DFT results

[DFT-r2SCAN] corundum-type gallium(III) oxide, gallium-site rhenium (Re_Ga): rhenium Bader net charge at a total defect charge of +4 = 3.11 e, rhenium Bader net charge at a total defect charge of +3 = 2.86 e, rhenium Bader net charge at a total defect charge of +2 = 2.59 e, rhenium Bader net charge at a total defect charge of +1 = 2.27 e
[transition-state theory with Eckart tunneling on r2SCAN-D4//ωB97X-D3(BJ)] the gas-phase reaction HfCpCl3 + cyclo[OSiH2OSiH2OSiH2] → Hf(OSiH2OSiH2OSiH2(cyclo[CHCHCHCHCH]))Cl3, second reactant: a molecular model of a siloxane ring of three Si; surface modeled: silica (remark: not checked against measurements; another of the model's groups binds in the highest saddle, which may lie too low): log₁₀ of the second-order rate constant (cm³ molecule⁻¹ s⁻¹) in the infinite-pressure limit at 100 °C = -36.3, log₁₀ of the second-order rate constant (cm³ molecule⁻¹ s⁻¹) in the infinite-pressure limit at 200 °C = -32.1, log₁₀ of the second-order rate constant (cm³ molecule⁻¹ s⁻¹) in the infinite-pressure limit at 300 °C = -29.3, log₁₀ of the second-order rate constant (cm³ molecule⁻¹ s⁻¹) in the infinite-pressure limit at 400 °C = -27.3
[transition-state theory with Eckart tunneling on ωB97M-V//ωB97X-D3(BJ)] vapor-phase conversion of RhCl₃ and Si₂H₆ into RhHCl₂ and SiH₃SiH₂Cl by exchange of ligands (remark: not checked against measurements; in ωB97M-V at 300 °C it's limited by collisions, so only an upper bound; a ground state's spin is unsure; needs a change of spin, so may be far slower; overstated, as the saddle lies below the reactants; a path in another spin may be far faster): base-10 logarithm of the bimolecular rate constant in cm³ molecule⁻¹ s⁻¹ for the triplet path at 100 °C in the high-pressure limit = -9.5, base-10 logarithm of the bimolecular rate constant in cm³ molecule⁻¹ s⁻¹ for the triplet path at 200 °C in the high-pressure limit = -9.5, base-10 logarithm of the bimolecular rate constant in cm³ molecule⁻¹ s⁻¹ for the triplet path at 300 °C in the high-pressure limit = -9.5, base-10 logarithm of the bimolecular rate constant in cm³ molecule⁻¹ s⁻¹ for the triplet path at 400 °C in the high-pressure limit = -9.8
[DFT-r2SCAN] grain boundary diffusion of Ti along the Σ7 (321)[-111] symmetric tilt boundary in fcc Ir (remark: this method missed its lab check): migration barrier of the Ti_Ir–V_Ir complex in the [-111] direction = 1.55 eV, migration barrier of the Ti_Ir–V_Ir complex in the [1-45] direction = 1.68 eV
[HISS] Ge vacancy defect near the (001) Ge/GeO₂ interface, 0.1 Å into the amorphous GeO2 from interface 2, at a site bonded to 1 Ge + 3 O, Fermi level at the VBM of Ge, against Ge (remark: one site in one model; includes a wider rearrangement of the stack; not converged with the cell's size; not checked against measurements): E_form(q = +2) = 1.73 eV
[ωB97M-V//ωB97X-D3(BJ)] abstraction reaction CrO₂Cl₂ + SiCl₃ → CrO₂Cl + SiCl₄ in the gas phase (remark: this method missed its lab check on transition metals' reaction enthalpies): heat of reaction ΔH at 298 K = -202.9 kJ mol⁻¹, molar Gibbs energy change on reaction at 100 °C and a pressure of 1 bar = -203.2 kJ mol⁻¹, molar Gibbs energy change on reaction at 200 °C and a pressure of 1 bar = -202.8 kJ mol⁻¹, molar Gibbs energy change on reaction at 300 °C and a pressure of 1 bar = -202.4 kJ mol⁻¹, molar Gibbs energy change on reaction at 400 °C and a pressure of 1 bar = -201.9 kJ mol⁻¹
[DFT-r2SCAN] C on Si's site near the interface of nitrided SiO2 on the polar faces of 4H-SiC, 1.1 Å into the 4H-SiC from interface 2, the C face, (000-1), of 4H-SiC against nitrided SiO2, at a site bonded to 2 C + 2 N (remark: one site in one model; the same calculation in HSE06 missed its lab check): E(-1/-2) − E_V in terms of the 4H-SiC valence band edge = 2.02 eV
[DFT-r2SCAN] oxygen vacancy near the HfO₂/GaAs(110) interface, 2.0 Å into the amorphous HfO2 from interface 1, the upper (110) face of GaAs against HfO2, at a site bonded to 3 Hf, Fermi level at the VBM of GaAs, against O2 molecules (remark: one site in one model; a lower structure may be missing; not checked against measurements): E_form(q = +2) = 6.15 eV
[HSE06-D3(BJ)//r2SCAN+rVV10] MgF₂ (110) surface, reaction Mg(THF)2* + 2 F* → Mg vacancy + MgF2(THF)2(g) at a top Mg atom (originally bonded to 5 F), 1.58 nm² supercell (remark: not checked against measurements; a state may be metastable): E_des of the etch product = 4.71 eV
[r2SCAN-D4/SMD//B3LYP-D4] aqueous cleavage of the Al-O bond of Al(OH)2(H2O)-OSi(OH)3 (a cluster model of a silicate of Al) by water (helped by NH3), hydrolysis reaction, 3 additional explicit waters, etchant concentration 1 mol/L (remark: this method missed its lab check; the change with temperature is unreliable; the metal has fewer neighbors than in many solids, so may react far more easily than its film; the metal may hold too few waters; ωB97M-V's barriers on metals are below measured ones; forms with a further bridge, which can be much lower, were left out): log10 of the pseudo-first-order Eyring rate constant per bond in s⁻¹ at 80 °C and 1 mol/L etchant = 2.7
[HSE06 ΔSCF on r2SCAN geometries] non-crystalline In-Ga oxide of metal composition In:Ga = 1:5, Ga atom (with a share of the trapped electrons; neighbours O at 1.87, 1.88 and 1.92 Å; nearest metal Ga at 2.41 Å; 2.88 Å from the defect) at interstitial H (charge -1; as a hydroxyl; nearest metals Ga at 2.6 Å, Ga at 2.7 Å, Ga at 2.8 Å, Ga at 2.9 Å and Ga at 3.0 Å) (remark: not checked against measurements; a learned potential made the glass; metals trap two of the electrons, and in HSE06 such forms are almost never as stable as charge +1; includes a lasting rearrangement of the glass; without the cell's charged background, about 0.2 eV higher per unit of positive charge): Ga 2p BE shift vs. mean Ga BE of the defect-free film = -0.66 eV
[harmonic transition-state theory on optB88-vdW//rev-vdW-DF2] the reaction N2H4* + F* → NH2NH* + HF* on Mo(321) precovered with 10.8 F per nm², 1.11 nm² cell (remark: the same calculation in rev-vdW-DF2 missed its lab check on clean surfaces' barriers; the layer rearranges into a higher form than its reference, and a lower one may exist): log10 of the forward rate constant in s⁻¹ at 200 °C, per site at unit coverages = 3.2, log10 of the forward rate constant in s⁻¹ at 300 °C, per site at unit coverages = 4.8, log10 of the forward rate constant in s⁻¹ at 400 °C, per site at unit coverages = 5.9